First-principles data

Task: estimate the r2SCAN ΔSCF result for the Si(Ge)–Sb(Ge) center in tetragonal germania (charge +1, atom: Si with 6 O at 1.76 to 1.85 Å, part of the defect) (remark: such values missed their lab check; the frozen core may make Si's shifts 10 to 20% too large).
Answer: core-level Si 2p binding-energy shift (relative to Si on Ge's site at charge 0) 0.39 eV, initial-state part of the Si 2p shift (relative to Si on Ge's site at charge 0) 0.38 eV and final-state (screening) part of the Si 2p shift (relative to Si on Ge's site at charge 0) 0.01 eV

Task: estimate the RPBE result for Sb/Co(0001) (single adatom) (remark: the same calculation in r2SCAN+rVV10 missed its lab check on barriers).
Answer: hopping diffusion barrier in the easiest direction 0.042 eV